{"formula": "B3C6PN2", "sg": "P1", "xc": "HSE06@PBE", "theoretical widest gap in the density of states around EF [eV]": 2.801, "theoretical energy separation between the highest filled and lowest empty states [eV]": 2.801}
{"formula": "TiCoSi", "sg": "Pnma", "case": "(0 0 1) surface, 13.8 Å film", "xc": "DFT-PBEsol", "near-Fermi-level density of states (DOS, window half-width ≈ 0.2 eV) [states/eV per atom]": 1.045}
{"formula": "NaBiAsBr", "sg": "R3m", "xc": "SevenNet-0+D3(BJ) (machine-learned potential)", "K0 [GPa]": 29}
{"formula": "SnGeO4", "sg": "Cmmm", "xc": "DFT-r2SCAN", "remark": "doubtful: it includes the strain energy of another functional's geometry", "formation enthalpy [eV per atom]": -1.86}